First-principles data

LDA gives GaB2P3 in I-4m2 a ΔHf of -0.23 eV atom⁻¹. PBE predicts that Ti4MoCN4 in Imm2 has a ΔHf of -1.26 eV atom⁻¹. SevenNet-l3i5 (machine-learned potential) predicts that CaSrRu2O6 in Imm2 has a ΔHf of -1.77 eV atom⁻¹. PET-OMat-S (machine-learned potential) gives NiAs-type platinum monobismuthide a ΔHf of -0.26 eV atom⁻¹.